DFT results

gas-phase ion-pair formation e⁻ + GaCl(NEt2) → GaCl⁻ + NEt2⁺ (rearranged) + e⁻ | r2SCAN-D4//ωB97X-D3(BJ) (remark: not checked against measurements) | thermochemical threshold energy at 0 K 5.77 eV
gas-phase dissociative ionization e⁻ + ZnEtBr → ZnBr⁺ + C2H5 + 2 e⁻ | CCSD(T)//ωB97X-D3(BJ) (remark: not checked against measurements) | thermochemical threshold energy at 0 K 11.67 eV
the gas-phase dissociative ionization e⁻ + InH2(SMe) → InH(SMe)⁺ + H + 2 e⁻ | B2GP-PLYP-D3(BJ)//ωB97X-D3(BJ) (remark: not checked against measurements) | thermochemical threshold energy at 0 K 9.55 eV
gas-phase dissociative ionization e⁻ + Ru(allyl)Cl(CO)2 → Ru(allyl)(CO)2⁺ + Cl + 2 e⁻ | ωB97M-V//ωB97X-D3(BJ) (remark: not checked against measurements) | thermochemical threshold energy at 0 K 10.30 eV
gas-phase DEA reaction SI2 + e⁻ → SI + I⁻ | B2GP-PLYP-D3(BJ)//ωB97X-D3(BJ) (remark: not checked against measurements) | thermochemical threshold energy at 0 K -1.36 eV
gas-phase dissociative ionization e⁻ + WCl5(NHMe) → WCl4(NHMe)⁺ + Cl + 2 e⁻ | PBE0-D3(BJ)//ωB97X-D3(BJ) (remark: not checked against measurements) | thermochemical threshold energy at 0 K 10.16 eV
dissociative electron capture by InH(OH) in the gas phase giving InH + OH⁻ | r2SCAN-D4//ωB97X-D3(BJ) (remark: not checked against measurements) | thermochemical threshold energy at 0 K 0.95 eV
gas-phase dissociative ionization e⁻ + MoOCl(OMe) → MoO(OMe) + Cl⁺ + 2 e⁻ | PBE0-D3(BJ)//ωB97X-D3(BJ) (remark: not checked against measurements) | thermochemical threshold energy at 0 K 17.26 eV
gas-phase dissociative ionization e⁻ + AlHEt → AlEt + H⁺ + 2 e⁻ | CCSD(T)//ωB97X-D3(BJ) (remark: not checked against measurements) | thermochemical threshold energy at 0 K 15.57 eV
the gas-phase dissociative ionization e⁻ + SnBr → Sn⁺ + Br + 2 e⁻ | ωB97M-V//ωB97X-D3(BJ) (remark: not checked against measurements) | thermochemical threshold energy at 0 K 10.32 eV
gas-phase dissociative ionization e⁻ + MgCl(NHMe) → MgCl + NHMe⁺ (rearranged) + 2 e⁻ | B2GP-PLYP-D3(BJ)//ωB97X-D3(BJ) (remark: not checked against measurements) | thermochemical threshold energy at 0 K 9.05 eV
the gas-phase dissociative electron attachment e⁻ + PH → P⁻ + H | ωB97M-V//ωB97X-D3(BJ) (remark: not checked against measurements) | thermochemical threshold energy at 0 K 2.32 eV
gas-phase dissociative ionization e⁻ + ScCl2(OiPr) → ScCl2 + OiPr⁺ (rearranged) + 2 e⁻ | ωB97M-V//ωB97X-D3(BJ) (remark: not checked against measurements) | thermochemical threshold energy at 0 K 10.63 eV
gas-phase dissociative ionization e⁻ + Ru(cod)(CO) → Ru(cod)⁺ + CO + 2 e⁻, cod: 1,5-cyclooctadiene | ωB97M-V//ωB97X-D3(BJ) (remark: not checked against measurements; far from the other functionals) | thermochemical threshold energy at 0 K 7.58 eV
F⁺ fragment ion production via e⁻ + SeOF → SeO + F⁺ + 2e⁻ in the gas phase | ωB97M-V//ωB97X-D3(BJ) (remark: not checked against measurements) | thermochemical threshold energy at 0 K 20.85 eV
the gas-phase ion-pair formation e⁻ + CoH(CO)3 → CoH(CO)2⁻ + CO⁺ + e⁻ | ωB97M-V//ωB97X-D3(BJ) (remark: not checked against measurements; the double hybrid and the other functionals disagree) | thermochemical threshold energy at 0 K 14.16 eV
the gas-phase dissociative electron attachment e⁻ + ZnMe(StBu) → ZnMe⁻ + StBu | B2GP-PLYP-D3(BJ)//ωB97X-D3(BJ) (remark: not checked against measurements) | thermochemical threshold energy at 0 K 2.70 eV
gas-phase NO⁺ formation via e⁻ + Rh(CO)3(NO) → Rh(CO)3 + NO⁺ + 2e⁻ | ωB97M-V//ωB97X-D3(BJ) (remark: not checked against measurements; far from the other functionals) | thermochemical threshold energy at 0 K 10.48 eV
gas-phase dissociative ionization e⁻ + GeH(OMe)3 → GeH(OMe)2⁺ + OCH3 + 2 e⁻ | ωB97M-V//ωB97X-D3(BJ) (remark: not checked against measurements) | thermochemical threshold energy at 0 K 10.86 eV
gas-phase dissociative ionization e⁻ + Mo(NtBu)Cl → MoCl + NtBu⁺ (rearranged) + 2 e⁻ | PBE0-D3(BJ)//ωB97X-D3(BJ) (remark: not checked against measurements) | thermochemical threshold energy at 0 K 10.41 eV
the gas-phase dissociative electron attachment e⁻ + SiI(OMe)3 → SiI(OMe)2⁻ + OCH3 | ωB97M-V//ωB97X-D3(BJ) (remark: not checked against measurements) | thermochemical threshold energy at 0 K 2.62 eV
the gas-phase dissociative ionization e⁻ + Si(iBu)Cl3 → SiCl3⁺ + iBu + 2 e⁻ | PBE0-D3(BJ)//ωB97X-D3(BJ) (remark: not checked against measurements) | thermochemical threshold energy at 0 K 11.68 eV
gas-phase dissociative ionization e⁻ + SiH3Ph → SiH3 + Ph⁺ + 2 e⁻ | B2GP-PLYP-D3(BJ)//ωB97X-D3(BJ) (remark: not checked against measurements) | thermochemical threshold energy at 0 K 12.33 eV
the gas-phase ion-pair formation e⁻ + ZnEt2(PMe3) → ZnEt(PMe3)⁺ + C2H5⁻ + e⁻ | B2GP-PLYP-D3(BJ)//ωB97X-D3(BJ) (remark: not checked against measurements) | thermochemical threshold energy at 0 K 7.47 eV
the gas-phase dissociative ionization e⁻ + CHFClBr → CFClBr + H⁺ + 2 e⁻ | r2SCAN-D4//ωB97X-D3(BJ) | thermochemical threshold energy at 0 K 17.47 eV
e + InHF → H + InF+ + 2e (dissociative ionization, gas phase) | PBE0-D3(BJ)//ωB97X-D3(BJ) (remark: not checked against measurements) | thermochemical threshold energy at 0 K 10.61 eV
e + GeH(OH) → H + Ge(OH)+ + 2e (dissociative ionization, gas phase) | B2GP-PLYP-D3(BJ)//ωB97X-D3(BJ) (remark: not checked against measurements) | thermochemical threshold energy at 0 K 9.60 eV
gas-phase ion-pair formation e⁻ + HfCpH3 → HfCpH2⁺ + H⁻ + e⁻ | ωB97M-V//ωB97X-D3(BJ) (remark: not checked against measurements) | thermochemical threshold energy at 0 K 8.94 eV
gas-phase dissociative electron attachment e⁻ + Si(allyl)Me3 → SiMe3⁻ + allyl | PBE0-D3(BJ)//ωB97X-D3(BJ) (remark: not checked against measurements) | thermochemical threshold energy at 0 K 2.36 eV
gas-phase dissociative electron attachment e⁻ + InMe2(NCO) → InMe2⁻ + NCO | PBE0-D3(BJ)//ωB97X-D3(BJ) (remark: not checked against measurements) | thermochemical threshold energy at 0 K 2.95 eV
gas-phase ion-pair formation e⁻ + ZrCpF → ZrF⁺ + Cp⁻ + e⁻ | CCSD(T)//ωB97X-D3(BJ) (remark: not checked against measurements) | thermochemical threshold energy at 0 K 9.69 eV
gas-phase DEA reaction PtBr2(CO) + e⁻ → PtBr(CO) + Br⁻ | PBE0-D3(BJ)//ωB97X-D3(BJ) (remark: not checked against measurements) | thermochemical threshold energy at 0 K -1.05 eV